First-principles data

Crystal; Symmetry; experimental value; Theory; Remark; Result
rhombohedral Zr3CS2; #166; -; PBEsol; -; room-temperature resistivity 16 μΩ-cm
alpha-BiBr; C2/m; -; r2SCAN+D4, averaged at 300 K; -; mean hole effective mass m_h* 0.61 mₑ
LaGaGe7; Amm2; -; r²SCAN; -; "root-mean-square Fermi speed ⟨v_F²⟩^(1/2) 4.63 10⁵ m/s; middle plasma frequency divided by the lowest 1.3"
orthorhombic HfSrSeS2; #62; -; r2SCAN+rVV10; -; E_compound − E_competing phases 0 meV atom⁻¹
orthorhombic VRbO2F2; #38; -; r2SCAN, static, by perturbation theory; -; "powder-averaged static SHG coefficient 8.63 pm/V; static SHG d_max (parallel polarizations) 13.30 pm/V"
hexagonal MoNbPb2S4; #187; -; r2SCAN, for the best-conducting or the mean polarisation; -; lowest plasmon excitation energy (polarization-averaged or polarized along the best-conducting direction) 18.95 eV
LiInI2; R-3m; -; r2SCAN+rVV10; -; formation energy -0.9 eV atom⁻¹
orthorhombic BiCl3; #71; -; r2SCAN+D4; or more; maximum directional electron effective mass 50 mₑ
rock-salt AgBr; Fm-3m; band gap = 2.6 eV (NaCl structure, 298 K); optB86b-vdW; -; calculated band gap 0.6 eV
tetragonal LuOBr; #129; -; r2SCAN+rVV10; -; formation energy -3.2 eV atom⁻¹
Li5InB4; P2/m; -; linear response in LDA; -; maximum Stoner product Iχ_0 0.34
Y2Rh5Zn2; R-3m; -; r²SCAN; -; "maximum zone-center phonon frequency without the nonanalytic correction 305 cm^-1; minimum optical vibrational frequency 43 cm^-1; vibrational frequency of yttrium moving in phase with its own copies 123 cm^-1"
monoclinic NaLa2O6P; #5; -; r2SCAN+rVV10; -; formation energy -3.2 eV atom⁻¹
orthorhombic VInO4; -; -; HSE06; -; calculated minimum vertical gap between the valence and conduction bands 4.71 eV
rhombohedral CdZrB2O6; #148; -; r²SCAN; -; "largest principal effective mass of holes 2.19 mₑ; VB1–VB2 splitting at the VBM 0.64 eV; minimum CB to CB+1 separation ΔE_min around the CBM 0.49 eV; minimum energy spacing between the highest and second-highest valence bands near the band edge 0.49 eV; energy separation between the CBM and the opposite-spin conduction band edge 0.00 eV; energy separation between the VBM and the opposite-spin valence band edge 0.00 eV"
GaTeBr; Pnnm; GaTeBr (phase not stated): density = 4.83 g/cm³; r2SCAN+D4; -; "density ρ 4.90 g/cm3; E_compound − E_competing phases -48 meV atom⁻¹"